Calculations on monoclinic hafnium tantalum niobium nitride HfTaNb2N4 (P2/m, #10) with revPBE yield a density of states N(E) averaged over approximately EF ± 0.2 eV of 0.375 states/eV per atom.
Calculations on orthorhombic tantalum vanadium sulfide TaVS5 (Pmm2, #25) ([100]–[010] shear strain: +2.25%) with DFT-LDA yield a density of states N(E) averaged over approximately EF ± 0.2 eV of 0.310 states/eV per atom, a ΔE vs. the undeformed cell of 0.656 meV/atom and a τ_shear of 0.406 GPa.